r²SCAN predicts that Ag substituting for Fe in L12-ordered PtFe₃ (1 in every 24 substituted) (remark: doubtful: the cells may differ in a second way, such as a distortion that only some of them made, so their differences needn't come from the stated change) has an electronic DOS in a window of about ±0.4 eV centered on the Fermi energy of 0.751 states/eV per atom, a spin polarisation near the Fermi level of -72.05 %, a net spin magnetization integrated over the cell of 71.73 Bohr magnetons and a maximum local spin moment of 3.216 Bohr magnetons.